Simulation summary

- Q³ α-cristobalite SiO2(101) surface (4.9 SiOH nm⁻²), band of the rock of CH2 bonded to C and Si (mixed with the rock of CH3 bonded to C; rock of CH2 bonded to two C; one mode per cell) at the reacting site after the step O-H* + Si(nPr)Cl3 → O-Si(nPr)Cl2* + HCl, 1.6 nm² surface cell: PBEsol (remark: not checked against measurements; the product may have lower forms; rough, from few k-points) I_IR per cell (in-plane, x + y) 15 km/mol
- hydroxylated α-Al2O3(0001) with a bridging OH density of 15.3 nm⁻², band of the bend of OH bonded to two Al (the highest in wavenumber of 3 such; one mode per cell) at the reacting site after the step O-H* + Hf(OMe)4 → O-Hf(OMe)3* + MeOH, 1.4 nm² surface cell: rev-vdW-DF2 (remark: not checked against measurements; the product may have lower forms) infrared intensity per cell for polarization perpendicular to the surface 1.5 km/mol
- clean Si(001)-2×1, band of the Ge-Si stretch of SiH bonded to two Cl and Ge (mixed with the skeletal bend at SiH bonded to two Cl and Ge; one mode per cell) at the reacting site after the step SiH2Cl2(g) → SiHCl2* + H* (at the two atoms of one dimer (bare Ge and bare Ge)), 2.4 nm² cell: PBEsol (remark: not checked against measurements; the product may have lower forms) infrared intensity per cell for polarization perpendicular to the surface 0.1 km/mol
- hydroxylated monoclinic HfO2(-111), with 2.3 terminal OH and 2.3 bridging OH per nm², band of the bend of OH bonded to two Hf (the lower in wavenumber of 2 such; 3 modes per cell) at the reacting site before the step O-H* + HfI4 → O-HfI3* + HI, 1.3 nm² cell: PBEsol (remark: not checked against measurements; rough, from few k-points) I_IR per cell (in-plane, x + y) 470 km/mol
- Ge(100)-(2×1), with one OH and one H on each dimer, and every OH on the same side of the row, band of the skeletal bend at Mo bonded to Cl and three O (mixed with the skeletal bend at Ge bonded to three Ge and O; the lower in wavenumber of 2 such; one mode per cell) at the reacting site after the step O-H* + MoO2Cl2 → O-MoO2Cl* + HCl, 1.3 nm² cell: rev-vdW-DF2 (remark: not checked against measurements; the product may have lower forms) infrared intensity per cell for polarization perpendicular to the surface 0.0 km/mol
- β-Si3N4(0001) covered with NH2 (6.0 nm⁻²) and NH (6.0 nm⁻²), band of the rock of CH3 bonded to N (the 2nd highest in wavenumber of 3 such; 2 modes per cell) at the reacting site after the step N-H* + SiMe2(NMe2)2 → N-SiMe(NMe2)2* + CH4, 1.5 nm² surface cell: PBEsol (remark: not checked against measurements; the product may have lower forms; rough, from few k-points) I_IR per cell (in-plane, x + y) 4.6 km/mol
- bare AlN(10-10), band of the antisymmetric C-H stretch of CH3 bonded to Al and Si (one mode per cell) at the reacting site after the step SiMe3(NMe2) → SiMe3* + NMe2*, 0.9 nm² surface cell: PBEsol (remark: not checked against measurements; the product may have lower forms; rough, from few k-points) I_IR per cell (in-plane, x + y) 4.0 km/mol
- GaN(0001) with a full mixed monolayer on the first-layer Ga atoms (75% OH, 25% H2O), band of the rock of OH2 bonded to Ga (3 modes per cell), 1.0 nm² surface cell: r2SCAN+rVV10 (remark: not checked against measurements; the slab has an unscreened polarization field) infrared intensity per cell for polarization perpendicular to the surface 9.9 km/mol
- 4H-SiC(0001) with 1 ML of OH atop the surface Si atoms, band of the Si-O stretch of OH bonded to Si (mixed with the motion of the slab's own bonds; the higher in wavenumber of 2 such; one mode per cell), 1.0 nm² surface cell: r2SCAN+rVV10 (remark: not checked against measurements; an idealized termination) infrared intensity per cell for polarization perpendicular to the surface 400 km/mol
- bare Ru(0001), band of the O-H stretch of OH bonded to three Ru (one mode per cell) at the reacting site after the step H2O → OH* + H* (H2O dissociates at a bond to H), 1.0 nm² cell: r2SCAN+rVV10 (remark: not checked against measurements; the product may have lower forms) infrared intensity per cell for polarization perpendicular to the surface 44 km/mol
- TiN(111), with a full layer of O in the places of the next N, band of the symmetric Ti-O stretch of O bonded to three Ti (mixed with the motion of the slab's own bonds; the 3rd highest in wavenumber of 3 such; 2 modes per cell), 0.9 nm² surface cell: r2SCAN+rVV10 (remark: not checked against measurements; an idealized termination; less sure, as it couples to atoms that were held) infrared intensity per cell for polarization perpendicular to the surface 0.0 km/mol